Computed values

## *Rh(CH2CHCH2)3 → *Rh(CH2CHCH2)2(CH2CHCH) + *H on NH*-precovered Rh(211), 7.9 NH* nm⁻², cell cross-section 1.78 nm^2
harmonic transition-state theory on RPBE//rev-vdW-DF2 results
remark: an adsorbed state may be short-lived; the layer rearranges into a higher form than its reference, and a lower one may exist; the barrier may be too low, as DFT didn't follow the whole path; may be too fast, as any rise to the separated fragments isn't counted; the reactant is unbound in this method, so this means little
log10 of the forward rate constant in s⁻¹ at 200 °C: 0.2
log10 of the forward rate constant in s⁻¹ at 300 °C: 2.4
log10 of the forward rate constant in s⁻¹ at 400 °C: 4.0

## reaction MoH2Cp2* → MoHCp2* + H* on Mo(321)
harmonic transition-state theory on r2SCAN+rVV10//rev-vdW-DF2 results
remark: the same calculation in rev-vdW-DF2 missed its lab check on barriers; an adsorbate's ring lies on the surface, and has nearly left its metal; the barrier may be too low, as DFT didn't follow the whole path; it probably has a faster way to split
log10 of the forward rate constant in s⁻¹ at 200 °C: 13.0
log10 of the forward rate constant in s⁻¹ at 300 °C: 13.0
log10 of the forward rate constant in s⁻¹ at 400 °C: 13.0
log10 of the reverse rate coefficient in s⁻¹ per surface site at 300 °C, for unit coverages of the reacting species: 1.8

## reaction Ru(tmm)(CO)3* → Ru(CH2C(CH)CH2)(CO)3* + H* on Ru(0001) precovered with 7.5 CO per nm², 1.59 nm² cell, tmm: trimethylenemethane
harmonic transition-state theory on r2SCAN+rVV10//rev-vdW-DF2 results
remark: the same calculation in rev-vdW-DF2 missed its lab check on clean surfaces' barriers; may be too fast, as any rise to the separated fragments isn't counted
log10 of the forward rate constant in s⁻¹ at 200 °C: 9.6
log10 of the forward rate constant in s⁻¹ at 300 °C: 10.3
log10 of the forward rate constant in s⁻¹ at 400 °C: 10.7
common logarithm of the reaction probability per surface collision from the gas phase at 300 °C, layer blocking not included: 0.0

## the reaction OCHCC(O)O* → CC(O)O* + HCO* on Ir(100)
harmonic transition-state theory on optB88-vdW//rev-vdW-DF2 results
remark: the same calculation in rev-vdW-DF2 missed its lab check on barriers
log10 of the forward rate constant in s⁻¹ at 200 °C: 1.8
log10 of the forward rate constant in s⁻¹ at 300 °C: 3.8
log10 of the forward rate constant in s⁻¹ at 400 °C: 5.2
log10 of the reverse rate coefficient in s⁻¹ per surface site at 300 °C, for unit coverages of the reacting species: 4.9